Computed values

monoclinic BaCuCrSe₃ [No. 11] (evaluated at temperature T = 300 K) was studied in r2SCAN, where its lattice thermal conductivity within one 100 nm grain (a) equals 0.98 W/(m K), its lattice thermal conductivity within one 100 nm grain (b) equals 2.3 W/(m K) and its lattice thermal conductivity within one 100 nm grain (c) equals 1.1 W/(m K).

Within HSE06 with spin–orbit coupling, holes in the valence band of trigonal SrZn₂P₂ [No. 164] is found to have a Seebeck coefficient at 900 K (doping 1e+18 per cm³) of 621 μV/K, a Seebeck coefficient at 900 K (doping 1e+19 per cm³) of 424 μV/K, a Seebeck coefficient at 900 K (doping 1e+20 per cm³) of 237 μV/K and a Seebeck coefficient at 900 K (doping 1e+21 per cm³) of 93 μV/K.

monoclinic Ca₂Hf₃O₈ [No. 12] (evaluated at temperature T = 600 K) was studied in r2SCAN, where its median free path (heat carriers) equals 26 nm, its median speed (heat carriers) equals 2.8 km/s and its median lifetime (heat carriers) equals 9.1 ps.

Electrons as charge carriers in rhombohedral LuSF [No. 166] was studied in HSE06 with spin–orbit coupling, where its Seebeck coefficient at 300 K (doping 1e+18 per cm³) equals -530 μV/K, its Seebeck coefficient at 300 K (doping 1e+19 per cm³) equals -333 μV/K, its Seebeck coefficient at 300 K (doping 1e+20 per cm³) equals -152 μV/K and its Seebeck coefficient at 300 K (doping 1e+21 per cm³) equals -41 μV/K.